First-principles data

Task: estimate the PBEsol result for ScHOSe [P21/m].
Answer: volume per atom 14 Å³ per atom

Task: estimate the HISS result for ZrNbAlC [P-6m2].
Answer: volume per atom 16 Å³ per atom